DFT results

HSE12 gives Al1 Ga1 N4 Sc2 (space group P4/mmm, No. 123) (1.5 GPa) a calculated minimum vertical band gap of 2.296 eV.
SCAN+rVV10 predicts that Ba1 Ca1 In2 O2 Sr4 (space group I4/mmm, No. 139) has a formation energy per atom of -1.51 eV per atom.
PET-OMat-S (machine-learned potential) gives Se1 Te3 Ti4 (space group C2, No. 5) (using the Hf4Te3Se cell parameters) a lowest optical-branch frequency at the BZ center (negative for an imaginary mode) of 85.91 cm⁻¹.
PBEsol predicts that Ge5 S4 Se1 (space group C2/m, No. 12) has a crystal density of 4.855 g/cm^3, an average nearest-neighbor distance of 2.664 angstrom, a cell length a of 12.62 angstrom, a unit-cell edge length b of 3.808 angstrom, a length of lattice vector c of 9.327 angstrom and a cell angle beta (conventional cell) of 119.5 deg.
SevenNet-l3i5 (machine-learned potential) gives NiAl5 (space group I4/mcm) a lowest optical-branch frequency at the BZ center (negative for an imaginary mode) of 105.3 cm⁻¹.
PBEsol gives Ba2CuZn (space group R3m) (remark: without LO-TO splitting) an ω_max(Γ) of 150 cm⁻¹.
PBEsol gives Ba3 O4 Sr1 (space group Cmmm, No. 65) a static dielectric constant κ of 116.6.
PBEsol+D3(BJ) predicts that Cs2ZnGeCl6 (space group Fm-3m) has an orientationally averaged effective hole mass (harmonic average) of 0.589 m_0.
SOGGA predicts that MgGa2S4 (space group P-42m) has a bulk modulus B0 of 48 GPa.
AM05 predicts that C2 Mo1 V2 (space group R-3m, No. 166) has a mean atomic volume of 10.5 Å^3/atom.
MS-PBEl gives MAX-phase Ta2GaC (+2.4% equibiaxial strain in (0001)) a density of states N(E) averaged over approximately EF ± 0.2 eV of 0.407 states/eV per atom, a strain energy per atom of 15.86 meV/atom and an average in-plane stress (tensile positive) of 7.375 GPa.
HSE06 gives Ba1 Bi1 H1 Mg1 (space group P3m1, No. 156) a mean atomic volume of 26.7 Å^3/atom.